We ran GGA-PBEsol on AgBTe2 [C2/m] and found that its average volume per atom is 23.6 Å³/atom.
When 1T-VSe2 (+4.5% shear strain between [1-100] and [11-20]) is calculated with HISS (remark: doubtful: the cells may be in different spin or electronic states, so their differences needn't come from the stated change), the total magnetic moment per atom is 0.37 Bohr magnetons per atom.
When orthorhombic Sn2Cu2Ni3Co [#69] is calculated with GGA-PBEsol, the electronic density of states near the Fermi level (within about 0.2 eV) is 0.446 states/eV per atom.
When hexagonal Ga2NiZr6 [#189] (at 2 GPa) is calculated with GGA-PBEsol, the lowest optical phonon frequency at Γ (imaginary shown as negative) is 107.9 cm-1.
When rhombohedral BiAg2LiCl6 [#146] is calculated with r2SCAN+D4, the average volume per atom is 24.0 Å³/atom.
When tetragonal SnIn2S [#122] (+0.75% biaxial strain in the (001) plane) is calculated with PET-OMat-S (machine-learned potential), the E_strain is 0.478 meV/atom and the average in-plane stress (tensile positive) is 0.314 GPa.
When Y2Au2Te [P-6m2] is calculated with r²SCAN, the stiffness matrix element C33 is 86.94 GPa, the stiffness matrix element C44 is 7.59 GPa, the ν (Hill average) is 0.407, the longitudinal wave velocity of the polycrystalline aggregate is 3.228 km s⁻¹, the speed of sound (shear waves, polycrystal) is 1.280 km s⁻¹ and the Debye temperature (elastic) is 144.4 K.
When V4FeCo5Al2 [I4/mmm] is calculated with AM05, the total magnetic moment per atom is 0.52 Bohr magnetons per atom.